Calculated properties

Task: estimate the RPBE//r2SCAN+rVV10 result for the etch step (*Si)2(*SiH)Si(OH) + H2O(g) + H2O(g) → (*Si)2Si(OH)2 + *SiH2 + H2O(g) (H2O breaking the Si-Si dimer bond, with a second H2O as the proton's relay) on Si(100)-(2×1), with one H on each dimer atom (1.18 nm² cell) (remark: not checked against measurements).
Answer: co-adsorption energy of both molecules before reaction (negative if bound) -0.36 eV, overall reaction energy, separated reactants to separated products -0.38 eV, energy change from the separated reactants to the products as adsorbed, desorption not included -0.35 eV and energy to desorb the gaseous product -0.03 eV

Q: What does ωB97M-V//r2SCAN+rVV10 give for the reaction O-MoOCl3* + H2O + H2O → O-MoOCl2(OH)* + HCl + H2O (co-reactant's ligand exchange; following O-H* + MoOCl4 → O-MoOCl3* + HCl; the grafted Mo is bonded to one O of the surface) on α-cristobalite SiO2(101) with 4.9 single silanols per nm² (1.63 nm² cell) (remark: not checked against measurements)?
A: The co-adsorption energy of both molecules before reaction, negative if bound is -1.31 eV, the reaction energy ΔE, separated reactants → separated products is 0.26 eV and the E_rxn at the most stable site found (separated products vs. separated reactants) is -0.15 eV.